crystal  symmetry  case  theory  remark  result
Rb2AgNiF6  Fm-3m  (110) surface, 5.9 Å film  PBEsol  -  E_vac − E_CBM 5.2 eV
monoclinic chromyl fluoride  P2_1/c  substitutional S on the O site (SO) (site 1 of 2), 1 in 16  r2SCAN+rVV10  doubtful: a label or description may not fit the structure that was computed  ΔE_sub 2.1 eV
monoclinic ordered In0.8Ga0.2As0.6Sb0.4(010) surface  Cm  4.4 Å film  HSE06  doubtful: it includes the strain energy of another functional's geometry  specific surface energy 0.4 J/m2
tetragonal disilicon carbide(110) surface  I4_1/amd  5.7 Å film  PBEsol  -  calculated electronic band gap 0.0 eV
CrRh2  -  (001) film, about 11 Å thick, with W for the outermost Cr  r²SCAN  -  work function 5.0 eV
rhombohedral Ti2Ru4PtAl3  R3m  neutral Pt-on-Ru antisite (PtRu) (site 2 of 4), 30-atom cell  r²SCAN  -  DOS near EF (about ±0.4 eV) 0.214 states/eV per atom
In2Al2AsSb3  P3m1  (11-20) surface, 4.4 Å film  r²SCAN  -  VBM depth below vacuum 5.5 eV
monoclinic MgIrZn  C2/m  neutral Mg-on-Zn antisite (MgZn), 36-atom cell  HSEsol  -  DOS near EF (about ±0.4 eV) 0.399 states/eV per atom
monoclinic CsAlTe2  C2/c  substitutional P on the Te site (PTe), 1 in 24  PBE0-1/3  -  calculated HOMO-LUMO gap 2.542 eV; net spin magnetic moment per cell 1 Bohr magnetons; maximum site-projected spin moment 0.333 Bohr magnetons
triclinic V9Zn2Si16  P1  far pair  PBEsol  -  DOS near EF (about ±0.4 eV) 0.457 states/eV per atom
rock-salt indium phosphide  Fm-3m  substitutional Fe on the In site (FeIn), 25% Fe  r²SCAN  -  DOS near EF (about ±0.4 eV) 0.493 states/eV per atom; spin polarization around the Fermi energy -9.69 %; net spin magnetic moment per cell 3.496 Bohr magnetons; maximum site-projected spin moment 3.230 Bohr magnetons
A15 Mo3Ge  -  substitutional In on the Ge site (InGe), 1 in 8  r²SCAN  -  lattice parameter a 4.954 Å; average bond length at the dopant site (12 nearest neighbors) 2.823 Å; volumetric strain based on volume per atom 1.219 %
monoclinic AuAsTe  C2/m  -  PET-OMat-S (machine-learned potential)  doubtful: it relaxed to a cell whose proportions differ from the given one's by over 8%  cell volume per atom 27 Å³/atom
Sc3Pt4In  R-3m  (10-10) surface, 6.6 Å film  PBEsol  -  specific surface energy 1.5 J/m2
trigonal Ir5Pd(10-10) surface  P-3m1  4.7 Å film  PBEsol  -  work function 5.4 eV
orthorhombic Pt4ZnAu3  Fmm2  -  PET-OMAD-S (machine-learned potential)  -  cell volume per atom 16 Å³/atom